First-principles data

Formula  Symmetry  Case  Theory  Remark  Result
rocksalt stannous telluride (001)  -  slab thickness = 9.4 Å  GGA-PBEsol  -  average nearest-neighbor distance 3.037 Å; vertical distance between the film's topmost and bottommost nuclei 6.105 Å; closest atom–atom distance 3.022 Å
ilmenite-type ZnTiO3  R-3  (0001) surface, 9.2 Å film  GGA-PBEsol  -  average nearest-neighbor distance 1.886 Å; vertical distance between the film's topmost and bottommost nuclei 7.227 Å; closest atom–atom distance 1.850 Å
MoSi2-type Al₂Fe (110)  I4/mmm  slab thickness = 4.2 Å  GGA-PBEsol  doubtful  average nearest-neighbor distance 2.445 Å; vertical distance between the film's topmost and bottommost nuclei 2.421 Å; closest atom–atom distance 2.445 Å
ordered InTe₀.₅Se₀.₅  R3m  2D sheet, 3-layer-thick film  PBE+D3(BJ)  -  average nearest-neighbor distance 2.755 Å; out-of-plane distance between the outermost atoms 22.44 Å; average interlayer spacing 8.479 Å
iron hemiboride (101)  I4/mcm  slab thickness = 8.0 Å  GGA-PBEsol  -  average nearest-neighbor distance 2.063 Å; vertical distance between the film's topmost and bottommost nuclei 6.788 Å; closest atom–atom distance 1.985 Å
In₅NP₃As (010)  Imm2  slab thickness = 8.2 Å  r²SCAN  -  average nearest-neighbor distance 2.423 Å; vertical distance between the film's topmost and bottommost nuclei 7.693 Å; closest atom–atom distance 2.135 Å
Cd₃S₂Se (112̄0)  P3̄m1  slab thickness = 7.7 Å  r²SCAN  -  average nearest-neighbor distance 2.576 Å; vertical distance between the film's topmost and bottommost nuclei 6.406 Å; closest atom–atom distance 2.536 Å
Ru₂Rh (0001)  P3̄m1  slab thickness = 13.2 Å  GGA-PBE  -  average nearest-neighbor distance 2.647 Å; vertical distance between the film's topmost and bottommost nuclei 10.93 Å; closest atom–atom distance 2.647 Å
AgNi (110)  Pm3̄m  slab thickness = 17.0 Å  GGA-PBEsol  -  average nearest-neighbor distance 2.568 Å; vertical distance between the film's topmost and bottommost nuclei 15.49 Å; closest atom–atom distance 2.548 Å
AlGaS₃ (100)  C2/m  slab thickness = 7.6 Å  GGA-PBE  -  average nearest-neighbor distance 2.319 Å; vertical distance between the film's topmost and bottommost nuclei 5.491 Å; closest atom–atom distance 2.295 Å
Al2TeSe  R3m  sheet, 2 layers  PBE+D3(BJ)  -  average nearest-neighbor distance 2.550 Å; out-of-plane distance between the outermost atoms 13.36 Å; average interlayer spacing 8.338 Å
KSbS₂ (001)  C2/c  slab thickness = 8.9 Å  GGA-PBE  -  average nearest-neighbor distance 2.635 Å; vertical distance between the film's topmost and bottommost nuclei 6.451 Å; closest atom–atom distance 2.370 Å
MoW₂Si₆ (001)  C222  slab thickness = 13.2 Å  GGA-PBEsol  -  average nearest-neighbor distance 2.497 Å; vertical distance between the film's topmost and bottommost nuclei 11.09 Å; closest atom–atom distance 2.431 Å
ordered GaAs₀.₂Sb₀.₈ (100)  I4̄m2  slab thickness = 6.5 Å  GGA-PBE  -  average nearest-neighbor distance 2.629 Å; vertical distance between the film's topmost and bottommost nuclei 4.931 Å; closest atom–atom distance 2.486 Å
GaS  R-3m  sheet, 3 layers  PBE+D3(BJ)  -  average nearest-neighbor distance 2.344 Å; out-of-plane distance between the outermost atoms 19.99 Å; average interlayer spacing 7.682 Å
Co₂MoB₄ (001)  Immm  slab thickness = 12.4 Å  GGA-PBEsol  -  average nearest-neighbor distance 1.921 Å; vertical distance between the film's topmost and bottommost nuclei 10.58 Å; closest atom–atom distance 1.780 Å
AlTaTiC (112̄0)  P3̄m1  slab thickness = 4.6 Å  GGA-PBE  -  average nearest-neighbor distance 2.245 Å; vertical distance between the film's topmost and bottommost nuclei 3.082 Å; closest atom–atom distance 2.019 Å
orthorhombic MnP  Pnma  (001) surface, 5.8 Å film  GGA-PBE  -  average nearest-neighbor distance 2.280 Å; vertical distance between the film's topmost and bottommost nuclei 5.174 Å; closest atom–atom distance 2.249 Å
Cu3Au-type PtCu₃ (111)  -  slab thickness = 8.5 Å  GGA-PBEsol  -  average nearest-neighbor distance 2.560 Å; vertical distance between the film's topmost and bottommost nuclei 6.331 Å; closest atom–atom distance 2.543 Å
SnNa₃ (100)  I4/mmm  slab thickness = 9.6 Å  GGA-PBEsol  -  average nearest-neighbor distance 3.194 Å; vertical distance between the film's topmost and bottommost nuclei 7.675 Å; closest atom–atom distance 3.161 Å
Co2NiCu2  Immm  (001) surface, 6.2 Å film  GGA-PBEsol  -  average nearest-neighbor distance 2.394 Å; vertical distance between the film's topmost and bottommost nuclei 4.764 Å; closest atom–atom distance 2.382 Å
CuPN₂ (110)  I4̄2d  slab thickness = 6.2 Å  r²SCAN  -  average nearest-neighbor distance 1.696 Å; vertical distance between the film's topmost and bottommost nuclei 5.814 Å; closest atom–atom distance 1.552 Å
AlMg (101̄0)  R3̄m  slab thickness = 14.0 Å  GGA-PBEsol  -  average nearest-neighbor distance 2.879 Å; vertical distance between the film's topmost and bottommost nuclei 13.13 Å; closest atom–atom distance 2.781 Å
zincblende zinc monoselenide (110)  -  slab thickness = 10.1 Å  GGA-PBE  -  average nearest-neighbor distance 2.442 Å; vertical distance between the film's topmost and bottommost nuclei 8.435 Å; closest atom–atom distance 2.414 Å